Simulation summary

1. VIr5 intermetallic [#65]: PBEsol (remark: doubtful: it relaxed to a cell whose proportions differ from the given one's by over 8%) cell volume per atom 14 Å³ per atom
2. Mg3Zn3S2Se4 [Cm], +2% uniaxial strain along [010], other dimensions held: HSE06 (remark: without LO-TO splitting) highest Γ-point phonon frequency 337 1/cm
3. yttrium titanium nitride (YTiN) [#129]: HSE06 K0 145 GPa
4. CaRu2P2 [I4/mmm], on the lattice of YbRu2P2: LDA density of states within about 0.2 eV of the Fermi energy 0.281 states/eV per atom
5. hafnium niobium titanium nitride (HfNb2Ti3N6) [#149]: LDA E_f -1.7 eV/atom
6. Na2Ga2OSe3 [#5]: HSE06 computed energy gap 2.7 eV
7. MgIn2Se4 [P-42m]: PBEsol E_f -0.7 eV/atom
8. IBrCl2 [#2], at 2 GPa: MACE-MPA-0+D3(BJ) (machine-learned potential) (remark: without LO-TO splitting) highest Γ-point phonon frequency 314 1/cm
9. scandium indium aluminum nitride (Sc2InAlN4) [#156]: SevenNet-l3i5 (machine-learned potential) cell volume per atom 14 Å³ per atom
10. NiRh2 intermetallic [#139], on the lattice of IrRh2: r2SCAN density of states within about 0.2 eV of the Fermi energy 1.112 states/eV per atom, average vF 3.936 10⁵ m/s, DOS spin polarization near EF -28.80 %, largest local spin magnetic moment μ_spin 1.061 μB, Drude ħω_p (rms average over x, y and z) 6.829 eV, ab-plane unscreened plasma frequency 7.210 eV
11. ordered Cd0.4Hg0.6S [#160]: PBEsol lowest zone-center optical phonon frequency (negative if imaginary) 20.01 1/cm
12. cesium lead indium chloride (CsPbInCl6) [#149]: PBEsol computed energy gap 3.3 eV